Computed values

Task: estimate the r2SCAN result for ScCoGa5 in P4/mmm (remark: doubtful: it includes the strain energy of another functional's geometry).
Answer: ΔEf -0.5 eV per atom

Task: estimate the PBE result for Cs4NbPtF12 in P-3m1.
Answer: ΔEf -2.6 eV per atom

Task: estimate the RPBE result for V2Mo2Ge3Si5 in Amm2 (remark: doubtful: it includes the strain energy of another functional's geometry).
Answer: ΔEf -0.3 eV per atom

Task: estimate the PBEsol+SOC result for NbMo2 in P-3m1 (remark: doubtful: it includes the strain energy of another functional's geometry).
Answer: ΔEf 0.3 eV per atom